{"compound": "Th₂SiH₂S", "space_group": "P6̄m2, hexagonal", "method": "r2SCAN meta-GGA", "calculated band gap [eV]": 0.00}